Calculated properties

HISS run on NaFeHfTe4 (space group Cm) finished: maximum site-projected spin moment = 2.236 Bohr magnetons
HISS+SOC run on NbSnPtSe6 (space group R3, no. 146), on the lattice of NbSnPtS6 finished: theoretical VBM–CBM gap = 0.00 eV